DFT results

When an interstitial O atom close to the interface between SiO2 and Si(001) (model no. 2) (0.1 Å into the Si from interface 1, bonded to 2 Si at charge 0, Fermi level at the VBM of Si, against O2 molecules) is calculated with HISS (remark: one site in one model; not checked against measurements), the formation energy (q = 0) is -4.08 eV.